Calculated properties

GGA-PBE predicts that KLaPt2Sb2 (space group Pmm2, #25) ((001) biaxial strain, ε = -0.5%) has a first-shell K bond distance (max.) of 3.488 Å and a strain along the (001) plane normal of 0.465 %.

r²SCAN gives lisitsynite (KBSi2O6) (under uniaxial strain of +3% in the [001] direction) a first-shell K bond distance (max.) of 2.709 Å and a mean ε_trans of -0.496 %.

GGA-PBEsol gives KSrFe4As4 (space group C2/m, #12) (under uniaxial strain of -0.5% in the [001] direction) a first-shell K bond distance (max.) of 3.846 Å.

GGA-PBEsol gives KLiTa2O6 (space group C2) (-1% biaxial strain in the (010) plane) a first-shell K bond distance (max.) of 3.282 Å and a strain along the (010) plane normal of 0.650 %.